DFT results

Task: estimate the r2SCAN result for PtAgCuAl [Pmmm] (-0.8% (001) biaxial strain).
Answer: a 3.525 Å, length of lattice vector b 3.867 Å, lattice parameter c 4.195 Å, ρ 11.43 g/cm^3, average nearest-neighbor distance 2.616 Å and shortest bond length from Ag to its first coordination sphere 2.616 Å

Q: What does r2SCAN give for LiZn2GaS4 [I-42m]?
A: The average volume per atom is 20 A^3/atom.

Task: estimate the HISS result for FePt2Zn [Pmmm] (spin-parallel state).
Answer: total magnetic moment per atom 0.9 μB/atom

Q: What does PET-OMAD-S (machine-learned potential) give for V8W [I4/mmm]?
A: The average volume per atom is 13 A^3/atom.

Q: What does PBEsol+D3 give for Na2HCl [P4/mmm]?
A: The calculated energy gap is 3.3 eV.

Task: estimate the PBEsol result for Cs2HfBr5I [I4mm] (-1% biaxial strain in the (110) plane).
Answer: hole effective mass m_h* harmonically averaged over directions 0.797 m_e, ΔE vs. the undeformed cell 0.484 meV atom⁻¹ and avg. in-plane stress (+ = tension) -0.191 GPa

Q: What does LDA give for Mg2Sc2Cu [I4/mmm]?
A: The DOS within ~0.2 eV of E_F is 0.892 states/eV per atom, the shear modulus (VRH average) is 28.75 GPa, the VRH Young's modulus is 74.44 GPa, the C11 is 105.0 GPa, the C12 is 40.33 GPa and the C13 is 54.62 GPa.

Q: What does HISS give for Ti2Fe2Ir2SnAl [P-4m2] (-3% uniaxial deformation along [110])?
A: The DOS within ~0.2 eV of E_F is 0.104 states/eV per atom and the spin polarisation near the Fermi level is 95.88 %.